Relaxed structures from a DFT study of NbF5 adsorbed on Si-terminated NbSi2(10-12) precovered with 13.7 Si per nm²

They can include metastable forms and reference structures, such as a clean host or a free molecule. Learned potentials proposed many of the starting structures, and made any amorphous part.

A slab (F5Nb28Si81), relaxed in rev-vdW-DF2 with the first 45 atoms held:
114
Lattice="14.3393 0 0 -4.658 10.7008 0 0 0 27.5" pbc="T T F"
Si 10.837 1.617 6
Si 6.56 2.243 6.037
Si -0.275 5.184 6
Si 9.787 5.81 6.037
Si 2.952 8.751 6
Si -1.325 9.377 6.037
Si 13.782 0.504 6.487
Si 2.67 4.071 6.487
Si 5.897 7.638 6.487
Nb 8.364 0.541 6.881
Si 4.105 1.081 6.863
Nb 11.592 4.108 6.881
Si 7.332 4.648 6.863
Nb 0.479 7.674 6.881
Si 10.559 8.215 6.863
Nb 0.284 2.986 7.313
Nb 3.511 6.553 7.313
Nb 6.738 10.12 7.313
Nb 1.702 0.082 7.744
Nb 4.929 3.648 7.744
Nb 8.156 7.215 7.744
Si 9.119 3.031 7.763
Si -1.993 6.598 7.763
Si 1.234 10.165 7.763
Si 12.238 1.901 8.138
Si 1.126 5.468 8.138
Si 4.353 9.035 8.138
Si 6.803 2.023 8.588
Si 2.526 2.649 8.626
Si 10.03 5.59 8.588
Si 5.753 6.216 8.626
Si -1.082 9.157 8.588
Si 8.981 9.783 8.626
Si 9.748 0.911 9.076
Si -1.364 4.478 9.076
Si 1.863 8.045 9.076
Nb 4.331 0.947 9.47
Si 0.071 1.487 9.451
Nb 7.558 4.514 9.47
Si 3.298 5.054 9.451
Nb 10.785 8.081 9.47
Si 6.525 8.621 9.451
Nb 10.589 3.393 9.901
Nb -0.523 6.96 9.901
Nb 2.704 10.526 9.901
Nb 12.004 0.481 10.322
Si 5.079 3.427 10.307
Nb 0.893 4.062 10.326
Si 8.325 7.015 10.33
Nb 4.112 7.632 10.331
Si -2.809 10.552 10.316
Si 8.212 2.273 10.703
Si 11.467 5.84 10.703
Si 0.315 9.43 10.695
Si 12.861 3.061 11.118
Si 5.941 5.977 11.144
Si 2.777 2.447 11.198
Si 1.727 6.643 11.173
Si 9.243 9.547 11.173
Si 4.932 10.168 11.198
Si 9.005 4.888 11.607
Si -2.143 8.411 11.647
Si 5.75 1.338 11.677
Nb 0.315 1.329 12.128
Si 10.423 1.888 12.129
Nb 3.543 4.958 12.056
Si -0.727 5.494 12.146
Si 2.48 9.044 12.107
Nb 6.738 8.492 12.173
Nb 3.336 0.23 12.405
Nb 6.586 3.785 12.395
Nb 9.766 7.341 12.512
Si 12.244 0.196 12.9
Si 1.19 3.822 12.869
Nb 11.204 4.444 12.934
Si 4.198 7.472 12.941
Nb 0.07 8.045 12.91
Nb 8.001 0.852 12.97
Si 7.461 6.147 13.09
Si 4.281 2.695 13.255
Si -3.541 9.673 13.354
Si 12.777 2.533 13.479
Si 8.856 3.296 13.534
Si 0.994 10.439 13.569
Si 1.661 6.004 13.657
Si -2.224 6.81 13.746
Si 5.394 10.203 13.871
Si 8.474 8.653 14.393
Si 1.457 2.059 14.502
Si 4.321 5.581 14.535
Si 5.985 7.683 14.623
Si 13.979 0.299 14.747
Si -1.54 9.787 14.745
Si 6.733 4.752 14.926
Si 3.677 1.389 15.192
Si 8.751 6.249 15.19
Si 1.412 7.863 15.192
Si 3.252 9.483 15.214
Si 12.55 4.001 15.336
Si 8.74 1.909 15.506
Si 10.012 4.186 15.519
Si 6.651 0.743 15.551
Si -1.015 7.69 15.637
Si 0.696 4.04 15.727
Si 10.61 0.529 15.976
Si 2.389 5.82 16.087
Si 12.671 1.699 16.202
Si 5.19 9.02 16.501
F 0.586 3.447 17.382
F 0.777 0.675 17.851
Nb -0.436 1.872 18.664
F 12.527 3.141 18.864
F 13.012 0.541 19.595
F 0.81 2.726 19.768

A slab (F5Nb28Si81), relaxed in rev-vdW-DF2 with the first 45 atoms held:
114
Lattice="14.3393 0 0 -4.658 10.7008 0 0 0 27.5" pbc="T T F"
Si 10.837 1.617 6
Si 6.56 2.243 6.037
Si -0.275 5.184 6
Si 9.787 5.81 6.037
Si 2.952 8.751 6
Si -1.325 9.377 6.037
Si 13.782 0.504 6.487
Si 2.67 4.071 6.487
Si 5.897 7.638 6.487
Nb 8.364 0.541 6.881
Si 4.105 1.081 6.863
Nb 11.592 4.108 6.881
Si 7.332 4.648 6.863
Nb 0.479 7.674 6.881
Si 10.559 8.215 6.863
Nb 0.284 2.986 7.313
Nb 3.511 6.553 7.313
Nb 6.738 10.12 7.313
Nb 1.702 0.082 7.744
Nb 4.929 3.648 7.744
Nb 8.156 7.215 7.744
Si 9.119 3.031 7.763
Si -1.993 6.598 7.763
Si 1.234 10.165 7.763
Si 12.238 1.901 8.138
Si 1.126 5.468 8.138
Si 4.353 9.035 8.138
Si 6.803 2.023 8.588
Si 2.526 2.649 8.626
Si 10.03 5.59 8.588
Si 5.753 6.216 8.626
Si -1.082 9.157 8.588
Si 8.981 9.783 8.626
Si 9.748 0.911 9.076
Si -1.364 4.478 9.076
Si 1.863 8.045 9.076
Nb 4.331 0.947 9.47
Si 0.071 1.487 9.451
Nb 7.558 4.514 9.47
Si 3.298 5.054 9.451
Nb 10.785 8.081 9.47
Si 6.525 8.621 9.451
Nb 10.589 3.393 9.901
Nb -0.523 6.96 9.901
Nb 2.704 10.526 9.901
Nb 11.997 0.48 10.347
Si 5.082 3.429 10.307
Nb 0.889 4.07 10.347
Si 8.326 7.012 10.324
Nb 4.114 7.637 10.324
Si -2.813 10.552 10.318
Si 8.212 2.273 10.703
Si 11.465 5.841 10.702
Si 0.309 9.427 10.697
Si 12.858 3.052 11.123
Si 5.943 5.975 11.133
Si 2.788 2.44 11.173
Si 1.729 6.637 11.159
Si 9.239 9.546 11.171
Si 4.932 10.169 11.208
Si 9.007 4.885 11.593
Si -2.134 8.412 11.647
Si 5.75 1.347 11.669
Nb 0.308 1.317 12.141
Si 10.402 1.916 12.112
Nb 3.544 4.963 12.068
Si -0.743 5.504 12.113
Nb 6.756 8.474 12.125
Si 2.483 9.03 12.098
Nb 3.333 0.237 12.418
Nb 6.582 3.793 12.402
Nb 9.773 7.341 12.508
Si 1.253 3.772 12.877
Nb 11.197 4.442 12.933
Si 4.234 7.503 12.924
Nb 0.084 8.035 12.914
Si 12.173 0.202 12.968
Nb 7.996 0.862 12.988
Si 7.474 6.144 13.058
Si 4.276 2.692 13.254
Si -3.541 9.672 13.339
Si 12.782 2.546 13.489
Si 8.845 3.327 13.546
Si 0.99 10.441 13.545
Si 1.71 6.032 13.667
Si -2.219 6.808 13.746
Si 5.349 10.159 13.843
Si 8.462 8.667 14.371
Si 1.526 1.959 14.491
Si 4.348 5.646 14.53
Si 6.06 7.674 14.598
Si -1.53 9.77 14.743
Si 13.982 0.272 14.773
Si 6.779 4.791 14.936
Si 8.834 6.27 15.114
Si 3.762 1.357 15.21
Si 1.437 7.868 15.202
Si 3.194 9.559 15.2
Si -1.732 4.07 15.333
Si 0.779 4.212 15.264
Si 6.595 0.807 15.543
Si 8.682 1.935 15.488
Si 10.028 4.197 15.528
Si -0.996 7.676 15.635
Si 12.659 1.757 16.118
Si 2.449 5.835 16.137
Si 5.257 9.154 16.288
Si 10.544 0.737 16.363
F 10.62 1.081 18.062
F 8.493 10.439 18.316
F 12.275 3.315 18.727
Nb 12.818 1.519 18.848
F 0.238 1.9 19.277
F 11.767 1.083 20.329

A slab (F5Nb28Si81), relaxed in rev-vdW-DF2 with the first 45 atoms held:
114
Lattice="14.3393 0 0 -4.658 10.7008 0 0 0 27.5" pbc="T T F"
Si 10.837 1.617 6
Si 6.56 2.243 6.037
Si -0.275 5.184 6
Si 9.787 5.81 6.037
Si 2.952 8.751 6
Si -1.325 9.377 6.037
Si 13.782 0.504 6.487
Si 2.67 4.071 6.487
Si 5.897 7.638 6.487
Nb 8.364 0.541 6.881
Si 4.105 1.081 6.863
Nb 11.592 4.108 6.881
Si 7.332 4.648 6.863
Nb 0.479 7.674 6.881
Si 10.559 8.215 6.863
Nb 0.284 2.986 7.313
Nb 3.511 6.553 7.313
Nb 6.738 10.12 7.313
Nb 1.702 0.082 7.744
Nb 4.929 3.648 7.744
Nb 8.156 7.215 7.744
Si 9.119 3.031 7.763
Si -1.993 6.598 7.763
Si 1.234 10.165 7.763
Si 12.238 1.901 8.138
Si 1.126 5.468 8.138
Si 4.353 9.035 8.138
Si 6.803 2.023 8.588
Si 2.526 2.649 8.626
Si 10.03 5.59 8.588
Si 5.753 6.216 8.626
Si -1.082 9.157 8.588
Si 8.981 9.783 8.626
Si 9.748 0.911 9.076
Si -1.364 4.478 9.076
Si 1.863 8.045 9.076
Nb 4.331 0.947 9.47
Si 0.071 1.487 9.451
Nb 7.558 4.514 9.47
Si 3.298 5.054 9.451
Nb 10.785 8.081 9.47
Si 6.525 8.621 9.451
Nb 10.589 3.393 9.901
Nb -0.523 6.96 9.901
Nb 2.704 10.526 9.901
Nb 12.001 0.483 10.325
Si 5.081 3.427 10.308
Nb 0.889 4.067 10.344
Si 8.327 7.013 10.328
Nb 4.114 7.635 10.322
Si -2.806 10.55 10.317
Si 8.211 2.276 10.701
Si 11.464 5.84 10.704
Si 0.313 9.427 10.7
Si 12.856 3.058 11.138
Si 5.941 5.976 11.14
Si 2.789 2.442 11.175
Si 1.727 6.642 11.165
Si 9.243 9.547 11.172
Si 4.931 10.171 11.194
Si 9.007 4.885 11.606
Si 5.75 1.339 11.674
Si -2.138 8.411 11.654
Nb 0.317 1.327 12.116
Si 10.414 1.899 12.121
Nb 3.541 4.959 12.066
Si -0.747 5.504 12.117
Si 2.489 9.043 12.11
Nb 6.744 8.491 12.166
Nb 3.333 0.236 12.415
Nb 6.581 3.791 12.402
Nb 9.771 7.34 12.508
Si 12.226 0.197 12.903
Si 1.235 3.779 12.876
Nb 11.204 4.438 12.938
Si 4.214 7.482 12.921
Nb 0.08 8.036 12.917
Nb 7.995 0.861 12.962
Si 7.467 6.15 13.08
Si 4.276 2.686 13.258
Si -3.548 9.677 13.358
Si 12.79 2.524 13.521
Si 8.849 3.308 13.541
Si 0.998 10.435 13.564
Si 1.702 6.025 13.672
Si -2.218 6.801 13.75
Si 5.36 10.169 13.86
Si 8.486 8.66 14.389
Si 1.539 1.954 14.469
Si 4.344 5.621 14.535
Si 5.997 7.675 14.619
Si -1.531 9.77 14.748
Si 13.957 0.316 14.751
Si 6.764 4.773 14.937
Si 8.814 6.251 15.147
Si 3.76 1.356 15.22
Si 1.441 7.863 15.207
Si 3.247 9.511 15.243
Si 0.779 4.19 15.281
Si -1.733 4.003 15.378
Si 6.669 0.779 15.539
Si 8.769 1.925 15.503
Si 10.047 4.185 15.513
Si -0.997 7.676 15.64
Si 10.696 0.598 15.894
Si 2.44 5.816 16.14
Si 12.759 1.718 16.303
Si 5.257 9.102 16.441
F 1.029 0.355 17.623
F 0.792 2.933 18.099
Nb -0.102 1.387 18.759
F 8.423 10.599 18.853
F 12.858 2.497 19.402
F 0.856 1.148 20.348

A slab (F5Nb28Si81), relaxed in rev-vdW-DF2 with the first 45 atoms held:
114
Lattice="14.3393 0 0 -4.658 10.7008 0 0 0 27.5" pbc="T T F"
Si 10.837 1.617 6
Si 6.56 2.243 6.037
Si -0.275 5.184 6
Si 9.787 5.81 6.037
Si 2.952 8.751 6
Si -1.325 9.377 6.037
Si 13.782 0.504 6.487
Si 2.67 4.071 6.487
Si 5.897 7.638 6.487
Nb 8.364 0.541 6.881
Si 4.105 1.081 6.863
Nb 11.592 4.108 6.881
Si 7.332 4.648 6.863
Nb 0.479 7.674 6.881
Si 10.559 8.215 6.863
Nb 0.284 2.986 7.313
Nb 3.511 6.553 7.313
Nb 6.738 10.12 7.313
Nb 1.702 0.082 7.744
Nb 4.929 3.648 7.744
Nb 8.156 7.215 7.744
Si 9.119 3.031 7.763
Si -1.993 6.598 7.763
Si 1.234 10.165 7.763
Si 12.238 1.901 8.138
Si 1.126 5.468 8.138
Si 4.353 9.035 8.138
Si 6.803 2.023 8.588
Si 2.526 2.649 8.626
Si 10.03 5.59 8.588
Si 5.753 6.216 8.626
Si -1.082 9.157 8.588
Si 8.981 9.783 8.626
Si 9.748 0.911 9.076
Si -1.364 4.478 9.076
Si 1.863 8.045 9.076
Nb 4.331 0.947 9.47
Si 0.071 1.487 9.451
Nb 7.558 4.514 9.47
Si 3.298 5.054 9.451
Nb 10.785 8.081 9.47
Si 6.525 8.621 9.451
Nb 10.589 3.393 9.901
Nb -0.523 6.96 9.901
Nb 2.704 10.526 9.901
Nb 11.998 0.482 10.325
Si 5.081 3.426 10.308
Nb 0.889 4.068 10.345
Si 8.328 7.011 10.327
Nb 4.113 7.634 10.321
Si -2.807 10.552 10.319
Si 8.213 2.277 10.7
Si 11.464 5.838 10.698
Si 0.315 9.426 10.703
Si 12.857 3.056 11.15
Si 5.941 5.976 11.14
Si 2.787 2.44 11.174
Si 1.727 6.636 11.163
Si 9.242 9.549 11.17
Si 4.933 10.168 11.189
Si 9.006 4.884 11.604
Si 5.753 1.338 11.673
Si -2.137 8.411 11.663
Nb 0.312 1.325 12.124
Si 10.41 1.903 12.108
Nb 3.539 4.956 12.072
Si -0.749 5.499 12.114
Si 2.491 9.041 12.105
Nb 6.751 8.489 12.164
Nb 3.336 0.239 12.422
Nb 6.583 3.792 12.404
Nb 9.77 7.342 12.506
Si 12.224 0.19 12.905
Si 1.221 3.775 12.881
Nb 11.203 4.43 12.918
Si 4.219 7.472 12.916
Nb 0.09 8.031 12.922
Nb 7.997 0.863 12.964
Si 7.471 6.15 13.081
Si 4.28 2.687 13.25
Si -3.564 9.69 13.354
Si 8.855 3.312 13.542
Si 12.769 2.494 13.552
Si 1.003 10.436 13.566
Si 1.709 6.022 13.672
Si -2.232 6.782 13.73
Si 5.338 10.125 13.825
Si 8.499 8.671 14.397
Si 1.548 1.965 14.475
Si 4.359 5.617 14.54
Si 6.005 7.665 14.616
Si 13.978 0.347 14.793
Si -1.577 9.819 14.761
Si 6.771 4.774 14.939
Si 8.825 6.258 15.146
Si 3.773 1.374 15.221
Si 1.515 7.88 15.182
Si 0.758 4.215 15.286
Si 3.267 9.558 15.262
Si 12.589 4.004 15.37
Si 6.678 0.813 15.539
Si 8.798 1.931 15.507
Si 10.057 4.192 15.51
Si -0.946 7.712 15.54
Si 10.774 0.639 15.796
Si 2.444 5.829 16.148
Si 12.808 1.747 16.397
Si 5.313 9.154 16.399
F -3.47 8.134 17.389
F -2.426 5.745 17.755
Nb -1.926 7.5 18.292
F -1.241 9.256 18.308
F -0.185 6.839 18.578
F -2.6 7.447 20.026

A slab (F5Nb28Si81), relaxed in rev-vdW-DF2 with the first 45 atoms held:
114
Lattice="14.3393 0 0 -4.658 10.7008 0 0 0 27.5" pbc="T T F"
Si 10.837 1.617 6
Si 6.56 2.243 6.037
Si -0.275 5.184 6
Si 9.787 5.81 6.037
Si 2.952 8.751 6
Si -1.325 9.377 6.037
Si 13.782 0.504 6.487
Si 2.67 4.071 6.487
Si 5.897 7.638 6.487
Nb 8.364 0.541 6.881
Si 4.105 1.081 6.863
Nb 11.592 4.108 6.881
Si 7.332 4.648 6.863
Nb 0.479 7.674 6.881
Si 10.559 8.215 6.863
Nb 0.284 2.986 7.313
Nb 3.511 6.553 7.313
Nb 6.738 10.12 7.313
Nb 1.702 0.082 7.744
Nb 4.929 3.648 7.744
Nb 8.156 7.215 7.744
Si 9.119 3.031 7.763
Si -1.993 6.598 7.763
Si 1.234 10.165 7.763
Si 12.238 1.901 8.138
Si 1.126 5.468 8.138
Si 4.353 9.035 8.138
Si 6.803 2.023 8.588
Si 2.526 2.649 8.626
Si 10.03 5.59 8.588
Si 5.753 6.216 8.626
Si -1.082 9.157 8.588
Si 8.981 9.783 8.626
Si 9.748 0.911 9.076
Si -1.364 4.478 9.076
Si 1.863 8.045 9.076
Nb 4.331 0.947 9.47
Si 0.071 1.487 9.451
Nb 7.558 4.514 9.47
Si 3.298 5.054 9.451
Nb 10.785 8.081 9.47
Si 6.525 8.621 9.451
Nb 10.589 3.393 9.901
Nb -0.523 6.96 9.901
Nb 2.704 10.526 9.901
Nb 11.995 0.484 10.312
Si 5.093 3.437 10.331
Nb 0.887 4.06 10.33
Si 8.302 6.996 10.32
Si -2.801 10.554 10.304
Nb 4.115 7.638 10.384
Si 8.214 2.277 10.718
Si 11.463 5.84 10.7
Si 0.312 9.428 10.698
Si 12.855 3.05 11.142
Si 9.238 9.57 11.131
Si 2.8 2.442 11.165
Si 5.966 5.979 11.19
Si 1.721 6.647 11.179
Si 4.945 10.164 11.189
Si 9.014 4.85 11.602
Si -2.125 8.421 11.641
Si 5.75 1.342 11.678
Nb 3.493 4.94 12.05
Nb 0.316 1.318 12.096
Si 10.392 1.906 12.136
Si -0.735 5.471 12.096
Si 2.462 9.041 12.079
Nb 6.782 8.476 12.179
Nb 3.327 0.234 12.408
Nb 9.808 7.369 12.434
Nb 6.59 3.795 12.462
Si 12.235 0.189 12.863
Si 1.208 3.726 12.855
Nb 11.212 4.443 12.921
Nb 0.072 8.015 12.914
Nb 7.982 0.858 12.957
Si 4.334 7.481 13.032
Si 7.573 6.154 13.157
Si 4.287 2.694 13.281
Si -3.555 9.708 13.29
Si 12.749 2.463 13.544
Si 0.968 10.415 13.562
Si 8.883 3.282 13.653
Si 1.609 5.939 13.67
Si -2.215 6.765 13.73
Si 5.396 10.19 13.855
Si 1.558 1.894 14.443
Si 8.542 8.674 14.375
Si 4.188 5.489 14.497
Si 13.939 0.345 14.735
Si 6.299 7.629 14.733
Si -1.574 9.743 14.714
Si 9.678 6.343 14.781
Si 6.534 4.924 14.95
Si 3.333 9.173 14.897
Si 3.76 1.31 15.202
Si 1.36 7.75 15.234
Si 0.766 4.103 15.284
Si -1.699 3.943 15.38
Si 10.196 4.172 15.517
Si 6.686 0.357 15.557
Si 8.57 1.837 15.592
Si -1.072 7.657 15.649
Si 10.608 0.618 15.921
Si 2.386 5.726 16.162
Si 5.215 9.056 16.349
Si 12.726 1.667 16.352
F 7.906 2.822 16.873
F 5.178 3.465 17.193
F 8.173 5.657 17.632
Nb 6.633 4.575 17.667
F 5.531 5.965 18.218
F 7.159 3.573 19.158
